Calculations on Fr2CuMnS4 in Fddd, no. 70 with r²SCAN+rVV10 yield a ΔH_f of -0.95 eV/atom.
With r²SCAN+rVV10, we obtain for C14H10Cl4 in P2_1, no. 4 a ΔH_f of -0.07 eV/atom.